First-principles data

K₂PbSeTe (P2₁/m) was studied in r²SCAN, where its lattice parameter a equals 9.396 angstrom, its lattice parameter b equals 4.578 angstrom, its unit cell dimension c equals 9.853 angstrom, its mass density equals 3.952 g/cm³, its mean nearest-neighbour (NN) spacing equals 2.991 angstrom and its conventional unit cell angle β equals 102.7 degrees.

RbCaIrH6 (F-43m) was studied in HSE, where its Poisson's ratio ν_H in the Hill approximation equals 0.389, its polycrystalline longitudinal elastic wave velocity v_l equals 3.270 km/s, its transverse sound velocity v_t of the polycrystalline aggregate equals 1.396 km/s and its θ_D from elastic constants equals 200.3 K.

Hf₄GaP (I422) was studied in GGA-PBEsol, where its V/N equals 18 Å³/atom.

Within PET-OMat-S (machine-learned potential), Zr₆GaZn (P-6m2) is found to have a V/N of 21 Å³/atom.